Computed values

Crystal, Case, Method, Remark, Result
amorphous In-Ga-Zn oxide (In:Ga:Zn = 1:3:2), "O atom (neighbours Zn at 1.96 Å (which has 5 O), Zn at 2.05 Å (5 O), Zn at 2.05 Å (5 O), In at 2.11 Å (6 O)), defect-free, quenched sample 3, 1 eV broadening, energy scale calibrated to ZnO's measured peak", LAK with a full core hole on r²SCAN geometries, not checked against measurements; a learned potential made the glass, peak absorption cross section at the oxygen K edge (1st peak out of 3) 1.08 Mb; σ_abs at O K-edge peak 2 of 3 0.57 Mb; peak absorption cross section σ_peak at the oxygen K edge (3rd peak out of 3) 0.75 Mb
a-In–Ga–Zn–O with cation ratio In:Ga:Zn = 3:1:2, "O atom (neighbours Ga at 1.83 Å (which has 5 O), In at 2.08 Å (5 O), In at 2.11 Å (6 O)), defect-free, quenched sample 2, 1 eV broadening, energy scale calibrated to ZnO's measured peak", LAK with a full core hole on r²SCAN geometries, not checked against measurements; a learned potential made the glass, peak absorption cross section at the oxygen K edge (1st peak out of 4) 1.13 Mb; σ_abs at O K-edge peak 2 of 4 0.75 Mb; peak absorption cross section σ_peak at the oxygen K edge (3rd peak out of 4) 0.61 Mb; maximum cross-section of the 4th of 4 peaks in the O K-edge absorption spectrum 0.46 Mb